Computed values

Task: estimate the PET-OMat-S (machine-learned potential) result for LaErLi2Si2 (lanthanum erbium lithium silicide) (P-3m1).
Answer: lowest zone-center optical phonon frequency (negative if imaginary) 77.07 cm^-1

Q: What does PBEsol give for Pb7SSe5Te (R3m)?
A: The average volume per atom is 29 Å³/atom.

Task: estimate the PBEsol result for Ac2HfN2Te2 (I4/mmm).
Answer: reciprocal of the direction-averaged inverse hole effective mass 0.278 m₀, modulus of rigidity (Hill average) 53.80 GPa, isotropic Young's modulus in the Voigt–Reuss–Hill (VRH) scheme 131.4 GPa, elastic tensor component C11 205.2 GPa and elastic tensor component C12 96.70 GPa

Task: estimate the GFN1-xTB (tight binding) result for GeSi5 (C222) (-1.5% biaxial strain in the (001) plane).
Answer: strain energy per atom 4.169 meV/atom and average in-plane normal stress (+ tensile, − compressive) -2.022 GPa

Task: estimate the PBEsol result for ZrMoWO8 (Cm) (+1.5% uniaxial strain along [010], other dimensions held).
Answer: m_e* 0.81 m₀

Task: estimate the PET-OMAD-S+D3(BJ) (machine-learned potential) result for Ga2Al2Se3S (P3m1).
Answer: average volume per atom 22 Å³/atom

Task: estimate the HSE06 result for PuO (plutonium oxide) (R-3m) (+2.4% axial strain in the [1-100] direction) (remark: doubtful: the cells may be in different spin or electronic states, so their differences needn't come from the stated change).
Answer: theoretical energy band gap 0.0 eV

Q: What does PBEsol+DMFT give for intermetallic MnNi6Al (P4/mmm) (with the lattice vectors of MnNi6In)?
A: The maximum PM-phase persistent d-shell moment is 3.622 μB and the max. d-shell μ_inst is 3.771 μB.

Q: What does SCAN+rVV10 give for Al5N2PAs2 (R3m) (R3m order with 20% unlike pairs)?
A: The theoretical energy band gap is 0.0 eV.

Task: estimate the SevenNet-l3i5 (machine-learned potential) result for cubic perovskite barium ruthenate.
Answer: enthalpy of formation -1.7 eV/atom

Task: estimate the r²SCAN result for PtNi2Ge (I-4m2).
Answer: enthalpy of formation -0.2 eV/atom

Task: estimate the PBEsol result for Hg2Mg3SSe4 (R3m) (+2.4% uniaxial strain along [0001], other dimensions held).
Answer: strain energy per atom 3.626 meV/atom and uniaxial stress (tension positive) 1.856 GPa

Q: What does r²SCAN give for Zn2MoO4 (zinc molybdenum oxide) (C2/c) (remark: doubtful: the cell may not be fully relaxed)?
A: The m_e* is 0.54 m₀.

Task: estimate the MACE-MPA-0 (machine-learned potential) result for Ba2CuFeO3S (P4/nmm) (-2.4% biaxial strain in the (100) plane).
Answer: average volume per atom 17 Å³/atom

Task: estimate the r2SCAN+D3(BJ)-ATM+SOC result for C10H8Cl2F2N2Pt (P-1) (at 1 gigapascals).
Answer: m_e* 2.15 m₀

Task: estimate the r²SCAN result for CdHfF6 (cadmium hafnium fluoride) (Fm-3m).
Answer: average volume per atom 19 Å³/atom